According to ωB97M-V//r²SCAN+rVV10, MoF6 adsorbed on methylated amorphous SiO2 (a model of SiOCH), with 2.8 Si-CH3 and 1.4 OH per nm² (1.45 nm² cell) (remark: not checked against measurements; one patch of a glass that a learned potential made; the slab may have a lower form) has an E_ads of the molecule (negative = bound) of -0.49 eV.